Calculations on trigonal Zr₂Nb₃CrN₆ (P3m1, trigonal) (ferromagnetic (0001) sheets with alternating magnetization) with DFT (PBEsol) yield a density of states within about 0.4 eV of the Fermi energy of 0.414 states/eV per atom, a maximum site-projected spin moment of 1.879 Bohr magnetons and a ΔE vs. ferromagnetic start of 0.14 meV per Cr atom.
Calculations on orthorhombic FeCo₄Cu₃ (Pmmm, orthorhombic) (+2% (100) biaxial strain) with PET-OMat-S (machine-learned potential) yield a mean atomic volume of 11.5 Å³/atom.
Calculations on triclinic Zr₈OsRu (P1̄, triclinic) (+1.6% [001] uniaxial strain) with HSE06 hybrid DFT yield a density of states within about 0.2 eV of the Fermi energy of 0.905 states/eV per atom, an energy difference ΔE with respect to the unstrained lattice of 3.498 meV/atom and a uniaxial tensile stress (negative in compression) of 3.012 GPa.
With DFT (PBEsol), we obtain for KTl3I4 (Cmmm) a calculated minimum direct band gap of 2.019 eV.
Calculations on tetragonal CaFe₂C₂ (I4/mmm, tetragonal) with r2SCAN meta-GGA yield a formation energy per atom of 0.00 eV atom⁻¹.
Calculations on tetragonal Sr₂NiO₂ClI (I4mm, tetragonal) with PET-OMat-S (machine-learned potential) (remark: doubtful: it relaxed to a cell whose proportions differ from the given one's by over 8%) yield a Voigt–Reuss–Hill shear modulus of 16.88 GPa, a Young's modulus E in the Hill approximation of 42.79 GPa, a C11 of 103.0 GPa, a C12 of 47.87 GPa, a C13 of 12.39 GPa and a C33 of 21.11 GPa.
Calculations on tetragonal V₃Ru₂ (P4/mmm, tetragonal) (+1% (110) biaxial strain) with SevenNet-0 (machine-learned potential) yield an energy difference ΔE with respect to the unstrained lattice of 2.387 meV/atom and an average in-plane stress (tensile positive) of 2.798 GPa.
With WC, we obtain for BaPtP6 (C2/m) (remark: doubtful: the gap is so narrow that the bands may be crossed or inverted) a calculated minimum direct band gap of 0.687 eV.
With r2SCAN meta-GGA, we obtain for rhombohedral Mo₁₅Sn₂Se₁₉ (R3̄c, rhombohedral) (-1% (0001) biaxial strain) a mean atomic volume of 22.2 Å³/atom.
Calculations on Ti6O (P-31c) (+1% biaxial strain in the (0001) plane) with DFT (PBEsol) yield a density of states within about 0.4 eV of the Fermi energy of 0.859 states/eV per atom, an energy difference ΔE with respect to the unstrained lattice of 2.374 meV/atom and an average in-plane stress (tensile positive) of 2.651 GPa.
With r2SCAN meta-GGA, we obtain for Zr2PdMn3Al2 (P3m1) (-1.6% biaxial strain in the (10-10) plane) a calculated electronic band gap of 0.00 eV.
With r2SCAN meta-GGA, we obtain for monoclinic Ba₂Pd₂Ag (C2/c, monoclinic) (fixed Sr₂Pd₂Ag cell) a calculated electronic band gap of 0.00 eV.
With HSE06 hybrid DFT, we obtain for Ti3MoAl2 (P-3m1) (remark: doubtful: it includes the strain energy of another functional's geometry) a formation energy per atom of -0.44 eV atom⁻¹.
With DFT (PBEsol), we obtain for tetragonal CaGe₄O₄ (I4₁/amd, tetragonal) a calculated electronic band gap of 0.00 eV.
With HSE06 hybrid DFT, we obtain for hexagonal LaHgPb (P6₃mc, hexagonal) a formation energy per atom of -0.58 eV atom⁻¹.
Calculations on C2H7N3O2 (P-1) with LMBJ yield a calculated electronic band gap of 5.09 eV.
With r2SCAN meta-GGA, we obtain for monoclinic PtAuO₂ (P2/m, monoclinic) (ε = -3% along [001], all other strain components zero) an average nearest-neighbor distance of 2.071 Å, a shortest Au–neighbor distance in the first coordination shell of 1.998 Å and a distance from Au to its farthest first-shell neighbor of 3.332 Å.
With MS0, we obtain for cubic MgTi₃N (Pm3̄m, cubic) a calculated electronic band gap of 0.00 eV.
Calculations on tetragonal SnPtNi₆ (P4/mmm, tetragonal) with AM05 yield a magnetization M of 0.23 μ_B/atom.
With r2SCAN meta-GGA, we obtain for trigonal Zr₇W₆O₃₀ (P3, trigonal) (fixed Ti₇W₆O₃₀ cell) (remark: without LO-TO splitting) a highest Γ-point phonon frequency of 969 1/cm.
With MACE-MPA-0+D3(BJ) (machine-learned potential), we obtain for HfPtSSe3 (Pm) a formation energy per atom of -0.84 eV atom⁻¹.
With r2SCAN meta-GGA, we obtain for trigonal SnGeC₄ (P3m1, trigonal) a mass density of 5.959 g/cc, an average nearest-neighbor distance of 1.823 Å, a cell length a of 2.723 Å, a cell length c of 20.77 Å and an average C-site bond length (4 nearest neighbors) of 1.817 Å.
Calculations on monoclinic Au₂SiO₃ (P2₁/m, monoclinic) with DFT-LDA (remark: doubtful) yield a directionally averaged hole effective mass (harmonic mean) of 1.289 m_e.
Calculations on monoclinic CoNiAlSi₂ (Pm, monoclinic) with r2SCAN meta-GGA yield a density of states within about 0.4 eV of the Fermi energy of 0.213 states/eV per atom and a ΔE relative to the P2/c configuration of 1.949 meV/atom.
Calculations on orthorhombic YTiNO₂ (I2₁2₁2₁, orthorhombic) with MACE-MPA-0 (machine-learned potential) (remark: without LO-TO splitting) yield a highest Γ-point phonon frequency of 803 1/cm.
With DFT (PBEsol), we obtain for tetragonal Nb₂Si₃C₅ (I4̄m2, tetragonal) (-3.6% biaxial strain parallel to (001), zero out-of-plane strain) a density of states within about 0.2 eV of the Fermi energy of 0.252 states/eV per atom, an energy difference ΔE with respect to the unstrained lattice of 48.51 meV/atom and an average in-plane stress (tensile positive) of -19.56 GPa.
Calculations on Ti3Cu (Pm-3m) with DFT-LDA yield a calculated electronic band gap of 0.00 eV.
With DFT (PBEsol), we obtain for Sn2Cd3Se4Te (Imm2) a mean atomic volume of 32.5 Å³/atom.
With r2SCAN meta-GGA, we obtain for hexagonal Y₆FeBi₂ (P6̄2m, hexagonal) a mean atomic volume of 28.4 Å³/atom.
Calculations on Pd2AgSn (P4/mmm) (on the lattice of Pd2CuSn) with DFT (PBEsol) yield a θ_D^el of 315.8 K.
Calculations on tetragonal YCo₂Si₂ (I4/mmm, tetragonal) with r2SCAN meta-GGA yield a mean atomic volume of 14.4 Å³/atom.
With HSE06 hybrid DFT, we obtain for triclinic CdHgV₂O₆ (P1, triclinic) (P1 ordered phase, 100% dissimilar pairs) a calculated electronic band gap of 1.43 eV.